DFT results

With DD-PBE0 on r²SCAN+rVV10 geometries, we obtain for perovskite LaScO3 ((001) film at -1% biaxial strain, space group P21/m) (remark: not checked against measurements) a computed energy gap of 6.06 eV.

With rev-vdW-DF2, we obtain for MoCl adsorbed on Mo(110) precovered with 6.2 I per nm² (1.12 nm² cell) a Bader charge on the adsorbate (net) of -0.06 e, a work function shift upon adsorption of 0.38 eV and a highest adsorbate normal-mode frequency (harmonic approximation) of 333 cm-1.

With harmonic transition-state theory on RPBE//rev-vdW-DF2, we obtain for the reaction AlH3(N(CH3)3)* → AlH3* + N(CH3)3* on Al/Ni-terminated NiAl(110) precovered with 6.4 Cl per nm² (0.94 nm² cell) (remark: the search may have missed a lower arrangement of the layer; only an estimate, as no saddle converged; may be too fast, as any rise to the separated fragments isn't counted) a common logarithm of the reaction probability per surface collision from the gas phase at 300 °C, layer blocking not included of -1.6.

Calculations on the etch step (*O)2SiF2 + HBr(g) → (*O)SiBrF2 + *OH (HBr breaking the Si-O back bond; once the site has reacted with 1 HF) on a-SiO$_2$ surface with OH coverage of 4.1 nm⁻² (at the Si that starts bonded to F at 1.57, F at 1.58, O at 1.60 and O at 1.61 Å, whose 1.61 Å bond breaks, 1.45 nm² cell) with rev-vdW-DF2//r²SCAN+rVV10 (remark: not checked against measurements; one patch of a glass that a learned potential made; one site of one small amorphous model; the surface is metastable, as it has a lower form) yield an initial-state adsorption energy E$_{ad}$ (negative for binding) of -0.40 eV, a product energy relative to the separated reactants of 0.01 eV and a net energy change from non-interacting reactants to product at the preferred site among those tested of -0.07 eV.

Calculations on an O atom (bonded to 1 In, 2 Ga and 1 Zn; to 1 In and 2 Ga without the defect; 3.45 Å from the defect) at an O vacancy (charge +2; the missing O was bonded to 2 In and 2 Zn; nearest metals Zn at 2.1 Å, In at 2.3 Å, In at 2.4 Å, Zn at 2.6 Å and Ga at 3.2 Å) in amorphous InGaZnO$_4$ with LAK on r²SCAN geometries (remark: such values missed their lab check; a learned potential made the glass) yield a NQCC C_Q for ¹⁷O of -2.99 MHz.

Calculations on MoO2Cl2 adsorbed on a full inhibitor layer of butylphosphonic acid (bound by BuPO3H2 + OH* → PC4H10O3* + H2O; 4.7 per nm²), less one molecule per cell, on amorphous Ta2O5 with 4.7 OH per nm² (1.27 nm² cell) with transition-state theory on ωB97M-V//r²SCAN+rVV10 (remark: not checked against measurements; one patch of a glass that a learned potential made; the reference layer relaxed to a lower form; the slab has a lower form; with estimated vibrations) yield an Arrhenius parameter E$_a$ of molecular desorption at 400 °C of 1.28 eV, a log10 of the rate constant for non-dissociative desorption in s⁻¹ at 250 °C of 5.5, a log10 of the rate constant for non-dissociative desorption in s⁻¹ at 400 °C of 8.3 and a log10 of the rate constant for non-dissociative desorption in s⁻¹ at 550 °C of 10.0.

With RPBE//rev-vdW-DF2, we obtain for the surface reaction cyclo[CH(CH$_2$CH$_3$)CH$_2$CH$_2$CH$_2$CH$_2$]* → cyclo[C(CH$_2$CH$_3$)CH$_2$CH$_2$CH$_2$CH$_2$]* + H* on a δ-Ni$_2$Si(100) surface terminated by Ni (axes chosen so that b < a < c) (remark: the reactant is unbound in this method, so this means little) an activation energy (E$_a$) relative to the adsorbed reactant state of 1.25 eV.

Calculations on Ti(NH$_3$)Cl$_4$(ad) → Ti(HCl)(NH$_2$)Cl$_3$(ad) on TiN(100) (N/Ti-terminated) with rev-vdW-DF2 (remark: this method puts whole depositions too far uphill) yield a reaction energy E$_{rxn}$, non-interacting separate adsorbates of 1.38 eV.

With RPBE//rev-vdW-DF2, we obtain for the NHN adsorbate on Ru(10-11) (remark: the same calculation in rev-vdW-DF2 missed its lab check) an E$_{form}$ using NH$_3$ gas and H$_2$ gas as references of 1.29 eV.

With r²SCAN+rVV10, we obtain for the reaction O-H* + Hf(NMe2)4 → O-Hf(NMe2)3* + HNMe2 (first ligand exchange) on hydroxylated MgO(111), with 13.1 bridging OH per nm² (0.91 nm² cell) (remark: crowded by its periodic images) a transition-state interatomic distance of the H–N bond made in the reaction of 1.21 Å, a transition-state interatomic distance of the Hf–O bond made in the reaction of 2.05 Å, a d(O–H) at the TS (bond cleaved) of 1.30 Å, a d(Hf–N) at the TS (bond cleaved) of 2.43 Å and a lower bound on the magnitude of the imaginary frequency at the transition state of 540 cm-1.

With HSE06 ΔSCF on r²SCAN+rVV10 geometries, we obtain for an O atom (in CH4O2S, which has no bond to the surface; bonded to H and S; donating an H bond to O) of reacted MeSO3H (split into CH4O2S (with no bond to the surface) and O (on Si)) on OH- and H-passivated Si(100)-2×1 (one of each per dimer, OH lining one side of the row and H the other) (coverage 0.85 per nm²) (remark: its lab check passed, but had no case like this; other products may be lower) an E$_B$(O 1s) (adsorbate-free surface E$_{vac}$ = 0, calibrated to one experimental line) of 537.13 eV.

With r²SCAN, we obtain for an O atom (bonded to 2 In and 1 Ga; to 2 In and 2 Ga without the defect; 3.12 Å from the defect) at interstitial H (charge -1; as H on metal; nearest metals Ga at 1.7 Å, In at 2.0 Å, In at 2.7 Å, Ga at 3.0 Å and In at 3.6 Å) in non-crystalline In-Ga oxide of metal composition In:Ga = 1:1 (remark: such values missed their lab check; a learned potential made the glass; usually not the lowest form at this charge) a NQCC C_Q for ¹⁷O of 5.14 MHz and an asymmetry parameter η of the electric field gradient tensor of 0.49.

With r²SCAN, we obtain for barium-doped HfO$_2$ in the polar Pca2_1 phase, Ba on 3.12% of cation sites with compensating V_O on 1.56% of O sites ((111) film at -1% biaxial strain, one quasi-random Hf31BaO63 cell, uniform polarization reversal with the polar and spacer layers swapping roles) (remark: the same calculation in r2SCAN+rVV10 missed its lab check; the saddle didn't fully converge; real films switch at far lower fields) a theoretical intrinsic coercivity from the steepest slope of the polarization-reversal path, forward of 12.9 MV/cm and an E$_c$ (intrinsic, max. path slope, backward) of 7.8 MV/cm.

Calculations on SiClF2 adsorbed on Si-terminated PtSi(011) (axes b < a < c) with r²SCAN+rVV10//rev-vdW-DF2 (remark: the same calculation in rev-vdW-DF2 missed its lab check) yield a formation energy ΔE$_f$ with respect to gaseous HF, SiH$_4$, HCl and H$_2$ of -4.61 eV.

With CCSD(T)//ωB97X-D3(BJ), we obtain for the dissociative attachment process e + MoO$_2$ClBr → O + MoOClBr⁻ in the gas phase (remark: not checked against measurements; some of this molecule's thresholds have a large triples correction) a reaction threshold energy from thermochemistry at 0 K of 3.96 eV.

With PBE0-D3(BJ)//ωB97X-D3(BJ), we obtain for gaseous ZrClBr2 (name: dibromochlorozirconium) a vertical ionization potential of 7.90 eV.

With ωB97M-V//ωB97X-D3(BJ), we obtain for F⁻ production by DEA to gas-phase NbF$_2$Cl with NbFCl as the neutral fragment (remark: not checked against measurements) a reaction threshold energy from thermochemistry at 0 K of 2.58 eV.

Calculations on the reaction [C6H5N]H* + MoO2Cl2 → [C6H5N]MoO2Cl* + HCl at a full inhibitor layer of aniline (bound by aniline + OH* → C6H6N* + H2O; 2.7 per nm²), less one molecule per cell, on native oxide of molybdenum, modeled as amorphous MoO$_3$ with 4.1 OH per nm² (1.46 nm² cell) with r²SCAN+rVV10 (remark: not checked against measurements; a structure isn't fully relaxed; from a constrained structure, not a true saddle; one patch of a glass that a learned potential made) yield a transition-state energy relative to the separated reactants of 0.52 eV and an E$_{TS}$ − E$_{IS}$, with the adsorbed state as initial state (IS) of 1.61 eV.

Calculations on gaseous Rh(N2) (name: (dinitrogen)rhodium) with binary-encounter-Bethe (BEB) theory on Hartree-Fock orbitals with an ωB97M-V threshold (remark: not checked against measurements; Hartree-Fock's electronic state may differ from DFT's) yield a 8 eV total electron ionisation (EI) cross-section of 0.143 Å², a 10 eV total electron ionisation (EI) cross-section of 0.591 Å², a 12 eV total electron ionisation (EI) cross-section of 1.09 Å², a 15 eV total electron ionisation (EI) cross-section of 2.13 Å², a 20 eV total electron ionisation (EI) cross-section of 3.60 Å² and a 30 eV total electron ionisation (EI) cross-section of 5.82 Å².

Calculations on the gas-phase reaction Ru(allyl)2(cod) → Ru(allyl)2 + cod (cod: 1,5-cyclooctadiene) with ωB97M-V//PBE0-D3(BJ) (remark: not checked against measurements; unsure, as CCSD(T) disagrees; a ground state's spin is unsure) yield a BDE at 298 K of 230.5 kJ mol⁻¹, a ΔG$_{rxn}$ at 298 K and 1 bar of 160 kJ mol⁻¹, a ΔG$_{rxn}$ at 500 K and 1 bar of 114 kJ mol⁻¹ and a ΔG$_{rxn}$ at 700 K and 1 bar of 68 kJ mol⁻¹.

With r²SCAN-D4//ωB97X-D3(BJ), we obtain for the gas-phase ion-pair formation e⁻ + SnH3(NHMe) → SnH2(NHMe)⁺ + H⁻ + e⁻ (remark: not checked against measurements) a reaction threshold energy from thermochemistry at 0 K of 9.03 eV.

Calculations on pseudomorphic Ta/Pt(111) (2 monolayers) with r²SCAN+rVV10 (remark: the slab's magnetism may be an artefact) yield a work function of 5.35 eV, a shortest adlayer–Pt(substrate) interatomic distance, first adlayer of 2.74 Å, a first-layer Bader charge per atom of 0.55 e, a magnitude of the Hirshfeld spin population N↑ − N↓ per atom in the top layer of 0.00 μB and a d-band center (ε$_d$) of the topmost layer relative to E$_F$ of 1.12 eV.

Calculations on Pt on Rh's site in Rh (Fm-3m) with PBEsol + defect scattering theory (remark: spin-orbit coupling would change it) yield a residual resistivity per atomic percent in the dilute limit of 0.165 μΩ cm per at.%.

With DD-r²SCAN, we obtain for the Ru$_{i}$ defect in 4H-SiC (P6$_3$mc, hexagonal) (in its lowest form at each charge) (remark: not checked against measurements) a lowest principal elastic dipole moment at charge +1 and E$_F$ = E$_v$ (positive sign: defect expands the lattice) of 11.4 eV, a median eigenvalue of P$_{ij}$ for q = +1 and E$_F$ = E$_v$ (positive = lattice expansion) of 20.0 eV and a maximum eigenvalue of the elastic dipole tensor P$_{ij}$ for q = +1 and E$_F$ = E$_{VBM}$ (positive = expansive) of 27.1 eV.

Calculations on a surface Hf atom (bonded to 5 F and 4 O; 2.1 Å below the surface's top heavy atom; one of 3 alike) of fluorinated (-111) surface of monoclinic HfO$_2$ with 18.3 F atoms per nm² with r²SCAN on r²SCAN+rVV10 geometries (remark: the surface is metastable, as it has a lower form) yield a net Bader charge of the hafnium atom in the ground state of 2.75 e and a Bader charge on core-ionised Hf, counting the hole's positive charge of 2.94 e.

With r²SCAN, we obtain for F interstitial in amorphous In-Ga-O (In:Ga = 1:5) (at a site where it rests at charge -1 as a fluoride ion, with F bonded to Ga at 1.95 Å, In at 2.30 Å, Fermi level at the conduction band minimum, against ½F2) (remark: a learned potential made the glass; not checked against measurements; one site in one model) an E$_{form}$, charge state -1 of -3.42 eV.

With PBEsol ΔSCF on r²SCAN+rVV10 geometries, we obtain for a surface N atom (bonded to 2 H and Si, and to Hf of the adsorbate; 0.1 Å above the adsorbate-free surface's top heavy atom) beside intact adsorbed HfBr4 on amorphous Si3N4 with 4.3 NH2 and 4.3 NH per nm² (coverage 0.86 per nm²) (remark: its lab check passed, but had no case like this; one small patch, and a learned potential made the glass; the surface is metastable, as it has a lower form; at best metastable, as a reacted form is lower) an E$_B$(N 1s) (adsorbate-free surface E$_{vac}$ = 0, calibrated to one experimental line) of 403.33 eV and a N 1s binding energy shift relative to the substrate peak of 2.17 eV.

With LAK on r²SCAN geometries, we obtain for a Zn atom (bonded to 4 O; 3.77 Å from the defect) at an O vacancy (charge 0; the missing O was bonded to 1 In, 1 Ga and 1 Zn; nearest metals Ga at 1.6 Å, Zn at 1.8 Å, In at 2.0 Å, Zn at 3.4 Å and Ga at 3.5 Å) in amorphous In-Ga-Zn-O (In:Ga:Zn = 1:2:1) (remark: such values missed their lab check; a learned potential made the glass) a ⁶⁷Zn quadrupolar coupling constant C_Q of 19.9 MHz.

With scalar-relativistic r²SCAN, we obtain for an isolated pair of neutral Nb and Xe atoms (lowest electronic state found, spin-unrestricted) a net unpaired electron count at an internuclear distance of 0.8 Å of 1, a net unpaired electron count at an internuclear distance of 0.9 Å of 3, a net unpaired electron count at an internuclear distance of 1 Å of 3, a net unpaired electron count at an internuclear distance of 1.1 Å of 3, a net unpaired electron count at an internuclear distance of 1.2 Å of 1 and a net unpaired electron count at an internuclear distance of 1.3 Å of 3.

Calculations on gaseous Ta(SH)4 (name: tetrakis(sulfanyl)tantalum) with ωB97M-V without VV10//ωB97X-D3(BJ) (remark: not checked against measurements) yield a mean static electronic polarizability volume α′ of 19.9 Å3.

With HSE06 ΔSCF, we obtain for the mean line of the regular O atoms inside the amorphous SiO2 in a stack of amorphous SiO$_2$ capped with amorphous Al$_2$O$_3$ (remark: one small model of the interface; includes this model's interface dipole) a core-level shift (CLS) of O 1s from its mean binding energy at interior sites of the amorphous Al$_2$O$_3$ of 0.68 eV.

Calculations on diamond-cubic Ge (Fd-3m) with 3.12% of its atoms replaced by C (1.4×10²¹ cm⁻³) (periodic array of neutral dopants, at the undoped r2SCAN lattice, no spin-orbit coupling, conduction band edge taken at L) with TASK on r²SCAN geometries (remark: not checked against measurements) yield an undoped-host Γ-valley offset E$_Γ$ − E$_c$ of -0.077 eV, a doping-induced shift of the Γ valley relative to the conduction band edge of -0.413 eV, a Δ-valley energy at 0.81 Γ–X relative to the CBM (undoped) of 0.439 eV and a doping-induced shift of the conduction band valley at 0.81 of the way from Γ to X relative to the band edge of 0.115 eV.